At the r²SCAN+D3(BJ) level, Hg2AsCl in R3m (remark: doubtful: it includes the strain energy of another functional's geometry) shows a formation energy per atom of -0.2 eV per atom.